Computed values

LaRhPO (P4/nmm, #129) by r²SCAN → imaginary dielectric function ε2 (interband only) at 0.5 eV 7.2, imaginary dielectric function ε2 (interband only) at 0.75 eV 7.4, imaginary dielectric function ε2 (interband only) at 1 eV 7.2, imaginary dielectric function ε2 (interband only) at 1.25 eV 3.3, imaginary dielectric function ε2 (interband only) at 1.5 eV 1.9, imaginary dielectric function ε2 (interband only) at 2 eV 6.2
Pd2ZnAl3 (P4/mmm, #123) by r²SCAN → imaginary dielectric function ε2 (interband only) at 3 eV 12, imaginary dielectric function ε2 (interband only) at 5 eV 6.0
TbNiSi2 (Cmcm, #63) by r²SCAN → imaginary dielectric function ε2 (interband only) at 3 eV 14, imaginary dielectric function ε2 (interband only) at 5 eV 9.4
MgAg2Ga6 (P6/mmm, #191) by r²SCAN → imaginary dielectric function ε2 (interband only) at 3 eV 6.9, imaginary dielectric function ε2 (interband only) at 5 eV 2.8